Calculations on PtPd₃Si₂ in I4̄2d with DFT-PBEsol (remark: doubtful) yield an energy of mixing from Pt2Si and Pd2Si in the I4/mmm structure of -12.96 meV/atom.